| Formula | Space group | Method | ΔHf [eV per atom] |
|---|---|---|---|
| intermetallic Cu23Sn6 | Fm-3m, cubic | DFT-r2SCAN | 0.06 |